First-principles data

We ran HSE on chalcopyrite BeSiAs₂ in I-42d and found that its calculated min. direct gap is 1.65 eV, its ρ_calc is 4.12 g/cm^3 and its E_compound − E_competing phases is -111 meV per atom.

Experiment gives CrB2 (P6/mmm) a formation enthalpy of -30 kcal/mol (298 K). When AlB2-type CrB2 in P6/mmm is calculated with r²SCAN, the heat of formation is -0.35 eV atom⁻¹.

We ran r2SCAN with the gap of HSE06, with independent particles on Sr₂CaTi₃O₉ in P4/mmm and found that its highest principal refractive index n_max (λ → ∞) is 2.22 and its E_0 (Wemple-DiDomenico model) is 7.3 eV.

We ran r²SCAN on the Hf₄Se(1 0 1) surface in I-42d and found that its surface formation energy is 1.37 J/m².

When Ca₃Pt₇Si₄ in C2/m is calculated with r2SCAN, for the best-conducting or the mean polarisation (remark: above a zero of ε1 at 0.95 eV that is too damped to count), the lowest plasmon energy for the most conductive or the average polarisation is 17.03 eV.

When Zr₃Si in P4₂/n is calculated with r2SCAN, for the best-conducting or the mean polarisation (remark: above a zero of ε1 at 2.76 eV that is too damped to count), the lowest plasmon energy for the most conductive or the average polarisation is 17.16 eV.

When Zr3O in R32 is calculated with r²SCAN, the intermediate-to-maximum principal plasma frequency ratio is 0.63, the solar-weighted absorptance of a planar surface is 45 %, the visible light transmittance of a film 10 nm thick is 22 %, the negative of the ratio of the real to the imaginary part of the permittivity at 633 nm is 0.00, the optical reflectance for 633 nm light is 53 % and the reflectance difference between polarizations at 633 nm is 8 points.

We ran r²SCAN on Mn5Co6Ga in P-3m1 and found that its V/N is 11.6 Å^3/atom.

When Mg₂Ge₃O₈ in P4₃32 is calculated with HSE, the calculated min. direct gap is 5.40 eV and the calculated electronic band gap E_g with SOC included is 5.35 eV.

When lithium metagermanate in Cmc2₁ is calculated with r²SCAN, the modulus of elasticity in shear is 45 GPa and the E-modulus is 112 GPa.

When LiNi₅ in C2/m is calculated with r²SCAN, the heat of formation is 0.04 eV atom⁻¹.

When La3AlSi2 in Pnma is calculated with r2SCAN+rVV10, the heat of formation is -0.69 eV atom⁻¹.